formula, system, theory, remark, quadrupole coupling C_Q of ⁷¹Ga [MHz]
amorphous InGaZnO4 (a-InGaZnO4), "Ga atom (bonded to 5 O; 3.28 Å from the defect) at an O vacancy holding two H (charge 0; as two H on metals; the missing O was bonded to 2 In and 1 Ga; nearest metals In at 2.0 Å, Ga at 2.0 Å, In at 2.9 Å, Ga at 3.6 Å and Ga at 3.9 Å)", LAK on r2SCAN geometries, such values missed their lab check; a learned potential made the glass; includes a lasting rearrangement of the glass, 13.1